Computed values

DFT (r2SCAN) predicts that tetragonal GeScTi (space group P4/nmm) has a magnetic moment of 0.2 μB/atom.